## orthorhombic SnTiS₄(110) (Imma), 5.1 Å thick
r²SCAN results
remark: doubtful: it includes the strain energy of another functional's geometry
E_surf: 0.35 J/m2

## orthorhombic Hf₂ZrSr₃O₉ (Cmmm)
PW91 results
heat of formation: -3.46 eV per atom